| compound | symmetry | system | theory | remark | surface energy σ [J m⁻²] |
|---|---|---|---|---|---|
| YGeBi | Cmcm | (001) surface, 8.3 Å film | HISS | doubtful: it includes the strain energy of another functional's geometry | 0.73 |
| HfZrBi | I4mm | (110) surface, 10.6 Å film | r2SCAN+SOC | - | 1.25 |
| Zr2N | P-3m1 | (10-10) surface, 8.5 Å film | PET-OMat-S (machine-learned potential) | - | 1.87 |
| AgMgPtZr | F-43m | (110)-oriented surface, film thickness 9.3 Å | r2SCAN+SOC | doubtful: it includes the strain energy of another functional's geometry | 1.32 |
| MnFe7 | I4/mmm | (100) surface, 9.9 Å film | HSE06 hybrid DFT | doubtful: it includes the strain energy of another functional's geometry | 1.99 |
| AgBiIn | Immm | (001)-oriented surface, film thickness 5.9 Å | DFT (PBEsol) | - | 0.79 |
| AuHfZn4 | P6/mmm | (11-20)-oriented surface, film thickness 8.6 Å | PET-MAD-S 1.6 (machine-learned potential) | - | 1.40 |
| AuGa2LaPt | P4/nmm | (110)-oriented surface, film thickness 4.4 Å | PET-OMAD-S (machine-learned potential) | - | 0.97 |
| CsSSe2V | P-1 | (010)-oriented surface, film thickness 6.6 Å | r2SCAN meta-GGA | - | 0.24 |
| HfMoN | P4/nmm | (101) surface, 8.8 Å film | DFT-LDA | doubtful: it includes the strain energy of another functional's geometry | 3.60 |
| CScTeY | P6_3mc | (11-20)-oriented surface, film thickness 7.3 Å | GAM | doubtful: it includes the strain energy of another functional's geometry | 0.63 |
| BaGaPd2 | R-3m | (11-20)-oriented surface, film thickness 8.8 Å | r2SCAN meta-GGA | - | 0.86 |
| Hf3Zr2C2N3 | I4mm | (110) surface, 6.8 Å film | SevenNet-0 (machine-learned potential) | - | 1.45 |
| U3Si (triuranium silicide) | I4/mcm | (101)-oriented surface, film thickness 9.7 Å | MS-B86bl | doubtful: it includes the strain energy of another functional's geometry | 1.79 |
| In8Sn | I4/mmm | (001)-oriented surface, film thickness 10.0 Å | DFT (PBEsol) | - | 0.41 |
| As2Ga3Sb | Cmc2_1 | (110)-oriented surface, film thickness 12.1 Å | PET-OMat-S (machine-learned potential) | - | 0.41 |